Calculated properties

## amorphous SiO₂ with 4.1×10¹⁴ OH/cm², reaction O-H* + O-Mn(EtCp)* → (O)2Mn* + EtCpH (later ligand exchange; following O-H* + Mn(EtCp)2 → O-Mn(EtCp)* + EtCpH; the grafted Mn is bonded to one O and one OH of the surface), 1.45 nm² cell
HSE06-D3(BJ)//r2SCAN+rVV10 results
remark: r2SCAN+rVV10 missed its lab check on barriers; one patch of a glass that a learned potential made; the reference surface isn't in its lowest form
activation barrier (from the start of the path): 0.43 eV
reverse barrier (from the adsorbed products): 0.60 eV
overall barrier (largest rise from any state to a later one, desorption included): 1.29 eV

## clean (111) surface of silicon in its 2×2 adatom reconstruction, reaction Ga(C2H5)3(g) → Ga(C2H5)2* + C2H5* (dissociative adsorption; Ga(C2H5)2 goes to the Si rest atom and C2H5 to the Si adatom) at an adatom and the nearest rest atom (bare Si and bare Si), 1.54 nm² cell
r2SCAN+rVV10 results
remark: this method missed its lab check on barriers
activation barrier (from the adsorbed state): 0.20 eV
transition-state energy (relative to the separated reactants): -1.17 eV
reverse barrier: 1.62 eV

## β-Si3N4(0001) with 6.0 NH2 and 6.0 NH per nm², reaction N-H* + In(NMe2)3 → N-In(NMe2)2* + HNMe2 (first ligand exchange), 1.50 nm² cell
RPBE//r2SCAN+rVV10 results
remark: r2SCAN+rVV10 missed its lab check on barriers
activation barrier (from the adsorbed state): 0.50 eV
transition-state energy (relative to the separated reactants): 0.68 eV
reverse barrier (from the adsorbed products): 0.85 eV
overall barrier (largest rise from any state to a later one, desorption included): 0.68 eV

## hydroxylated monoclinic ZrO₂(001), with 7.5 bridging OH per nm², reaction O-H* + WF6 → O-WF5* + HF (first ligand exchange), 1.07 nm² cell
HSE06-D3(BJ)//r2SCAN+rVV10 results
remark: r2SCAN+rVV10 missed its lab check on barriers
activation barrier (from the adsorbed state): 1.00 eV
transition-state energy (relative to the separated reactants): -0.54 eV
reverse barrier (from the adsorbed products): 1.54 eV
overall barrier (largest rise from any state to a later one, desorption included): 1.00 eV